compound	symmetry	system	functional	remark	result
trigonal Hf3Se9TeTi2	P3m1	under an applied pressure of 3 GPa	HSE	-	DOS within ~0.4 eV of EF 0.150 states/eV per atom
Sc6CrIr5	Immm	at 6 GPa	GGA-PBEsol	-	DOS within ~0.4 eV of EF 0.504 states/eV per atom; spin polarization around the Fermi energy -40.72 %; largest on-site spin moment 2.714 μB
orthorhombic FeGe4La2Pd	Amm2	moments aligned ferromagnetically	LAK	-	DOS within ~0.4 eV of EF 0.551 states/eV per atom; spin polarization around the Fermi energy -33.15 %; largest on-site spin moment 2.661 μB
tetragonal Co2Ti	I41/amd	-	SOGGA	-	DOS within ~0.4 eV of EF 1.110 states/eV per atom; spin polarization around the Fermi energy -9.38 %; largest on-site spin moment 0.166 μB
cubic As3Mn4Ru8Sb	Pm-3m	-	r²SCAN	-	DOS within ~0.4 eV of EF 0.518 states/eV per atom; spin polarization around the Fermi energy 88.20 %; largest on-site spin moment 3.717 μB
cubic Cu6MnO8	Fm-3m	-	vdW-DF2	-	DOS within ~0.4 eV of EF 0.619 states/eV per atom; spin polarization around the Fermi energy 0.34 %; largest on-site spin moment 2.523 μB
orthorhombic MoSn2	Fddd	-	r2SCAN+rVV10	-	DOS within ~0.4 eV of EF 0.462 states/eV per atom
tetragonal Co2Mn2Y	I4/mmm	(110) plane strained biaxially by +0.5%	GGA-PBEsol	doubtful	DOS within ~0.4 eV of EF 0.948 states/eV per atom; largest on-site spin moment 2.560 μB; elastic strain energy 0.460 meV/atom; mean in-plane stress σ∥ (positive = tensile) 1.160 GPa
orthorhombic Au4BiIn2Sb	Amm2	-	vdW-DF2	-	DOS within ~0.4 eV of EF 0.396 states/eV per atom
orthorhombic S8SnVW2	Imm2	-2.25% biaxial strain in (010), no Poisson relaxation	r2SCAN+D3(BJ)	-	DOS within ~0.4 eV of EF 0.204 states/eV per atom; spin polarization around the Fermi energy 32.82 %; largest on-site spin moment 1.252 μB; elastic strain energy 15.02 meV/atom; mean in-plane stress σ∥ (positive = tensile) -5.886 GPa
Mn2Ni9Sb	P4/mmm	-	N12	-	DOS within ~0.4 eV of EF 1.007 states/eV per atom; spin polarization around the Fermi energy 8.64 %; largest on-site spin moment 3.129 μB
monoclinic Al5Ti6V	P2/m	-	r²SCAN	-	DOS within ~0.4 eV of EF 0.864 states/eV per atom
trigonal S7Ta2TeW2	P3m1	-	r²SCAN	-	DOS within ~0.4 eV of EF 0.343 states/eV per atom
orthorhombic Sn2W	Fddd	at the lattice parameters of CrSn2	r2SCAN+rVV10	-	DOS within ~0.4 eV of EF 0.370 states/eV per atom
cubic Co8Ga4NbTa3	Pm-3m	(110)-layered antiferromagnetic order	r²SCAN	doubtful: the cells may differ in a second way, such as a distortion that only some of them made, so their differences needn't come from the stated change	DOS within ~0.4 eV of EF 0.529 states/eV per atom
trigonal C6Si2Ta3W	P3m1	-	HSE	-	DOS within ~0.4 eV of EF 0.268 states/eV per atom
trigonal Se6SnTe4Zr4	P3m1	-	HSE	-	DOS within ~0.4 eV of EF 0.101 states/eV per atom
monoclinic GeSi3Te4Ti2Zr2	Cc	-	GGA-PBEsol	-	DOS within ~0.4 eV of EF 0.267 states/eV per atom; energy difference ΔE with respect to the Fmm2 ordered configuration 4.912 meV/atom
orthorhombic Re2U	-	(001) plane strained biaxially by +1%	HSE12s	-	DOS within ~0.4 eV of EF 0.825 states/eV per atom
NaSr3Ta2O9	P-3m1	-	GGA-PBEsol	-	DOS within ~0.4 eV of EF 0.573 states/eV per atom
monoclinic Fe2NS3	C2/m	0% unlike-species pairs, C2/m ordering	r²SCAN	-	DOS within ~0.4 eV of EF 0.242 states/eV per atom; spin polarization around the Fermi energy -65.62 %; largest on-site spin moment 1.665 μB; energy difference ΔE with respect to the Pm ordered configuration 25.49 meV/atom
HfTiTe4	Imma	-	r2SCAN+D3(BJ)	-	DOS within ~0.4 eV of EF 0.338 states/eV per atom; energy relative to the P2/c phase 28.36 meV/atom
monoclinic IrPtRu4W2	C2	chemically ordered, C2	r2SCAN+D3(BJ)-ATM+SOC	-	DOS within ~0.4 eV of EF 0.520 states/eV per atom
tetragonal Au2Ga3Zn	P42/mcm	-	r²SCAN	-	DOS within ~0.4 eV of EF 0.342 states/eV per atom